Simulation summary

r2SCAN+rVV10 gives Ti6AgHg (#200) a largest atomic magnetic moment of 0.36 μ_B, a saturation magnetisation μ_0M_s of 0.00 T, a modulus of the electron spin polarization P(EF) of 0.00 % and an energy of the lowest non-ferromagnetic order relative to the ferromagnetic state of -6 meV per magnetic atom.
HSE06 gives BaCu2O2 (#141) a theoretical minimum direct band gap of 2.60 eV and a theoretical electronic band gap Eg with SOC included of 2.57 eV.
r2SCAN predicts that Ag_i in TlHfF7 (#4) has a net spin moment change of the simulation cell after inserting one silver atom of 1 μ_B.
r2SCAN gives Ni5As5Te3 (C2/m) an E_form of -0.15 eV/atom.
HSE06 predicts that ordered CsGaTe0.25Se1.75 (#1) has a theoretical band gap of 3.23 eV.
HSE06, with the vacuum from r2SCAN+rVV10 gives ordered Ga0.5Al0.5AsO4 (10-11) (#162) a hybrid-functional (HSE06) electron affinity at the most stable facet of 5.61 eV.
HSE06 gives RbErS2 (R-3m) (remark: 4f levels left out) a theoretical minimum direct band gap of 4.05 eV and a theoretical electronic band gap Eg with SOC included of 3.20 eV.
r2SCAN gives skutterudite Co2Ge3S3 a cell volume per atom of 16.0 Å^3/atom.
r2SCAN+U gives double perovskite YNMO a bulk modulus B of 194 GPa.
r2SCAN predicts that Ni10Pt6SiTe31 (#156) has a mass density of 8.18 g/cm^3, a formation energy with respect to competing phases of 29 meV/atom, a cohesive energy Ec of 3.53 eV/atom and a density of states at the Fermi level of 0.41 per eV per atom.
r2SCAN predicts that HgMo2Se4 (#164) has a cell volume per atom of 22.7 Å^3/atom.
r2SCAN predicts that Eu2Si (#62) has a mass density of 6.35 g/cm^3, a formation energy with respect to competing phases of -5 meV/atom, a cohesive energy Ec of 3.59 eV/atom and a density of states at the Fermi level of 0.32 per eV per atom.
r2SCAN predicts that Ca2Rh3Si (10-11) (#166) has a γ_surf of 1.29 J m-2.
r2SCAN+rVV10 predicts that Ac3BiS3 (10-10) (#161) (remark: may be polar) has a γ_surf of 0.81 J m-2.
r2SCAN gives the (031) surface of Ni9SiB2 (Pnma) (slab: large) a ΔE_ads(H2O) at the r²SCAN level of -0.75 eV, a ΔE_ads(NH3) at the r²SCAN level of -1.26 eV and an E_ads(H2O) − E_ads(NH3) (r2SCAN) of 0.51 eV.
r2SCAN+rVV10 gives yttrium monoxide (YO) (#166) a magnetic moment of 0.00 μB/atom.